Q: What does r2SCAN+rVV10 give for Sc5O2 in C2/m (partner: Ni(111), face: (1 0 -1))?
A: The interfacial adhesion work W_adh with Ni(111) at the r²SCAN+rVV10 level is 4.11 J m⁻².

Task: estimate the r2SCAN+rVV10 result for TaNbC2 in R-3m.
Answer: interfacial adhesion work W_adh with Ni(111) at the r²SCAN+rVV10 level 3.32 J m⁻², r2SCAN+rVV10 interfacial energy with Ni(111) 1.13 J m⁻² and wetting ratio Wad/2γ with Ni(111) (r²SCAN+rVV10) 0.67

Q: What does r2SCAN+rVV10 give for Ba4O3 in No. 166?
A: The interfacial adhesion work W_adh with Ni(111) at the r²SCAN+rVV10 level is 2.64 J m⁻².

Task: estimate the r2SCAN+rVV10 result for NbO in No. 221.
Answer: interfacial adhesion work W_adh with Ni(111) at the r²SCAN+rVV10 level 4.47 J m⁻² and wetting ratio Wad/2γ with Ni(111) (r²SCAN+rVV10) 0.90